First-principles data

Formula & Space group & System & Method & Remark & Result \\
\hline
ZnNiErSi2(010) slab & Cmmm & without spin polarization & DFT-r2SCAN & - & electron work function 4.19 eV \\
Ti3V2O9 & C2/c & - & Boltzmann equation in r²SCAN+U & - & coherence fraction κC/κL at 300 K (r2SCAN+U, BTE) 14.56 %; mean fractional linewidth ⟨Γ/ω⟩ at T = 300 K from the r2SCAN+U phonon Boltzmann equation 2.43 % \\
NbTa3O6(100) slab & P-1 & - & DFT-r2SCAN & - & surface energy per unit area 1.09 J/m2 \\
Co2NiSrO6(010) slab & Cmcm & without spin polarization & r²SCAN+U & - & surface energy per unit area 1.50 J/m2 \\
Be4Al7CrO16 & Pm & - & r²SCAN+U & - & calculated direct band gap 4.25 eV \\
Ag2SiTe3(110) slab & Cc & - & r²SCAN+rVV10 & - & surface energy per unit area 0.41 J/m2 \\
BaSiO2CN2 & Cm & - & PBE0 & - & calculated direct band gap 6.21 eV; calculated fundamental gap including spin–orbit effects 6.15 eV; volumetric mass density 3.09 g cm⁻³; formation energy ΔEcp relative to the most competing phases 64 meV per atom \\
Be2LiBO4 & I-42m & - & DFT-r2SCAN & - & V/N 6.9 Å³ per atom \\
RuAsP(100) slab & Pmn21 & - & DFT-r2SCAN & - & surface energy per unit area 1.68 J/m2 \\
spinel MoLi2O4 & - & - & DFT-PBEsol & - & bulk modulus B0 70 GPa \\
Sn2LaPbSiP3S12 & P1 & - & DFT-r2SCAN & - & formation energy from the elements -0.76 eV per atom \\
YCuZn2Te4 & R3m & - & HSE06 with spin-orbit coupling where it matters, over all directions & - & me* 0.49 m_e \\
AgTlGeTe3(110) slab & Cc & - & DFT-r2SCAN & perhaps lowered by a distortion & surface energy per unit area 0.12 J/m2 \\
MgIn & I41/a & (130) surface & DFT-r2SCAN & - & surface energy per unit area 0.52 J/m2 \\
Rh2TeO6 & Pnnm & - & DFT-r2SCAN & - & formation energy from the elements -0.99 eV per atom \\
GaRbO2 & Pbca & - & DFT-HSE06 & - & calculated direct band gap 4.94 eV \\
TiSc3N3(201) slab & Cm & - & DFT-r2SCAN & - & surface energy per unit area 1.85 J/m2 \\
β-Mg3As2 & P-3m1 & temperature: 300 & r²SCAN+rVV10 & - & maximum directional lattice thermal conductivity at 300 K from the Boltzmann transport equation with r2SCAN 2.48 W m⁻¹ K⁻¹; isotope-pure κph at T = 300 K, averaged over directions (BTE, r2SCAN) 2.28 W m⁻¹ K⁻¹; 4-phonon to total scattering rate ratio for heat-carrying modes (phonon BTE, r2SCAN, 300 K) 13.3 %; mean free path above which phonons carry half of the heat at 300 K (Boltzmann transport, r²SCAN) 10.2 nm; phononic thermal conductivity κph parallel to the crystallographic a axis at 300 K from the BTE at the r2SCAN level 2.15 W m⁻¹ K⁻¹; component of the lattice thermal conductivity tensor along b at 300 K (DFT-r2SCAN, BTE) 2.15 W m⁻¹ K⁻¹ \\
Ni5Cu3Be4ZnAl & P4mm & - & DFT-r2SCAN & - & volumetric mass density 7.23 g cm⁻³; formation energy ΔEcp relative to the most competing phases 39 meV per atom; E_coh per atom 4.28 eV per atom; DOS at EF 0.38 per eV per atom \\
Sc8Hf3TaN12 & C2/m & - & r²SCAN, from the Fermi surface & - & average Drude plasma frequency 5.62 eV \\
Be3Cr4Ge & Im-3m & - & a learned potential, harmonic, on a structure that the potential relaxed and DFT didn't & - & lowest Γ-point optical phonon frequency from a machine-learned potential (negative if imaginary) -99 cm⁻¹; highest Γ-point phonon frequency without LO-TO splitting (machine-learning potential) 460 cm⁻¹; lowest phonon frequency at cell-doubling wavevectors from a machine-learning potential (negative if imaginary) -89 cm⁻¹; frequency of the most unstable phonon mode with a machine-learned interatomic potential (negative, or 0 if all modes are stable) -99 cm⁻¹; highest phonon frequency from a machine-learned interatomic potential 460 cm⁻¹ \\
PaB12 & P63/mmc & (11-22) surface & DFT-r2SCAN & - & surface energy per unit area 2.45 J/m2 \\
Ir2HfMg & Fm-3m & - & DFT-r2SCAN & - & G 108 GPa; Young modulus 276 GPa \\
NaY2Mg2AsS4 & C2/m & (31-2) surface & DFT-r2SCAN & - & ionization energy 4.59 eV \\